{"compound": "C40 Si2Ta", "space_group": "P6_222, no. 180", "method": "rSCAN", "DOS near E_F (about ±0.2 eV) [states/eV per atom]": 0.329}
{"compound": "NbO6Sr2Zr", "space_group": "I4/m, no. 87", "method": "PBEsol", "DOS near E_F (about ±0.2 eV) [states/eV per atom]": 0.231, "ΔE relative to P4/mmm [meV atom⁻¹]": -22.19}
{"compound": "ReSeTe", "space_group": "P6_3mc, no. 186", "method": "LDA", "DOS near E_F (about ±0.2 eV) [states/eV per atom]": 0.813}
{"compound": "CSi", "space_group": "Pmm2, no. 25", "system": "biaxial ε_∥ = +2.4%, (010) plane", "method": "PBEsol", "DOS near E_F (about ±0.2 eV) [states/eV per atom]": 0.147}
{"compound": "B8CrMn", "space_group": "C2/m, no. 12", "system": "uniaxial strain ε = -1.2% along [100]", "method": "PBE", "DOS near E_F (about ±0.2 eV) [states/eV per atom]": 0.158, "spin polarization around the Fermi energy [%]": 27.03, "max. atomic spin moment m_s [Bohr magnetons]": 0.624, "strain energy [meV atom⁻¹]": 1.846, "σ (uniaxial, tension positive) [GPa]": -6.631}
{"compound": "RuSiZr", "space_group": "P-62m, no. 189", "method": "AM05", "DOS near E_F (about ±0.2 eV) [states/eV per atom]": 0.460}
{"compound": "antiperovskite Fe3NRh", "system": "biaxial ε_∥ = -0.5%, (001) plane", "method": "LDA", "DOS near E_F (about ±0.2 eV) [states/eV per atom]": 1.169, "spin polarization around the Fermi energy [%]": -17.18, "max. atomic spin moment m_s [Bohr magnetons]": 2.374}
{"compound": "NiCu2Al", "space_group": "Cmmm", "method": "vdW-DF-cx", "DOS near E_F (about ±0.2 eV) [states/eV per atom]": 0.517, "mean Fermi velocity ⟨v_F⟩ [10⁵ m/s]": 4.705}
{"compound": "LiNi3Cu3Ga", "space_group": "Amm2", "method": "r²SCAN", "DOS near E_F (about ±0.2 eV) [states/eV per atom]": 0.511}
{"compound": "Hf2LaZr", "space_group": "Pmm2, no. 25", "method": "PBEsol", "DOS near E_F (about ±0.2 eV) [states/eV per atom]": 1.179, "mean Fermi velocity ⟨v_F⟩ [10⁵ m/s]": 2.568}
{"compound": "GeNi2Pt2Si3", "space_group": "Pm, no. 6", "system": "uniaxial strain ε = +1.2% along [001]", "method": "PBE", "DOS near E_F (about ±0.2 eV) [states/eV per atom]": 0.282, "strain energy [meV atom⁻¹]": 1.019, "σ (uniaxial, tension positive) [GPa]": 1.962}
{"compound": "AgInNi", "space_group": "P6_3/mmc, no. 194", "method": "PBE", "DOS near E_F (about ±0.2 eV) [states/eV per atom]": 0.535}